DFT results

We ran PET-OMat-S (machine-learned potential) on Sr₂AuN (space group R3m) (remark: without LO-TO splitting) and found that its highest phonon wavenumber at q = 0 (without LO–TO splitting) is 347 cm^-1.
When La₃Ni₄Si₂ (space group C2/m) is calculated with DFT-PBEsol (remark: without LO-TO splitting), the highest phonon wavenumber at q = 0 (without LO–TO splitting) is 373 cm^-1.